Calculated properties

Formula, System, Method, Remark, Shortest Ir(adsorbate)–Ir(surface) bond length [angstrom], Minimum adsorbate–surface C–Ir distance [angstrom], Longest carbon-carbon bond length in the adsorbate [angstrom], Maximum Ir-C bond length within the adsorbate [angstrom], Maximum C-O bond length within the adsorbate [angstrom]
IrCp(CO)2 adsorbed on Ir(111) precovered with 3.7 NH per nm², A = 1.61 nm², rev-vdW-DF2, "an adsorbate's ring lies on the surface, and has nearly left its metal; the layer has a lower arrangement that the search missed; the search may have missed a lower arrangement of the layer", 2.58, 1.97, 1.52, 2.14, 1.19